Calculated properties

CdTiSO6 in P-31c by GGA-PBEsol → reciprocal of the direction-averaged inverse hole effective mass 1.475 m0, modulus of rigidity (Hill average) 56.80 GPa, Young's modulus E in the Hill approximation 150.6 GPa, single-crystal elastic constant C11 309.3 GPa, single-crystal elastic constant C12 173.0 GPa
Co4CuIn3 in P3m1 by r²SCAN → net magnetic moment μ 0.85 μB/atom
barium calcium tantalum selenide (Ba2CaTaSe6) in C2/m, monoclinic by r²SCAN → ΔEf -1.62 eV/atom
vanadium cobalt germanide (VCoGe) in I4mm, tetragonal by HSE → density of states within about 0.2 eV of the Fermi energy 0.478 states/eV per atom, ⟨vF⟩ 1.963 10⁵ m/s
Sr2ZnPBi in P21/m, monoclinic by DFT-LDA (remark: doubtful: the gap is so narrow that the bands may be inverted) → me* 0.44 m0
B1 yttrium nitride, +1.5% uniaxial strain along [001], other dimensions held by r²SCAN → calculated band gap 0.57 eV; vs experimental value: unstrained YN (Fm-3m): band gap 1.5 eV
Ti2SiPTe2 in P-4m2, tetragonal by optB88-vdW → density of states within about 0.2 eV of the Fermi energy 0.350 states/eV per atom
WMo3 intermetallic in P2/m, monoclinic by r²SCAN → density of states within about 0.2 eV of the Fermi energy 0.528 states/eV per atom, ⟨vF⟩ 7.562 10⁵ m/s
LiSb3O4Br2 in Amm2, +1% biaxial strain in the (100) plane by DD-RSH-CAM → calculated Eg^dir 3.869 eV
TaZrSe2Te2 in P-3m1, trigonal, at 2 GPa by HSE06+D3(BJ) → cell volume per atom 22.9 A^3/atom
Hf3VS8 in R-3m by r2SCAN+D3(BJ) (remark: doubtful) → density of states within about 0.4 eV of the Fermi energy 0.266 states/eV per atom, maximum atom-resolved spin moment 1.145 μB
hcp nickel by DFT-LDA (remark: doubtful) → net magnetic moment μ 0.62 μB/atom; vs experimental value: Ni (Fm-3m): saturation moment per atom 0.6 μB (bulk)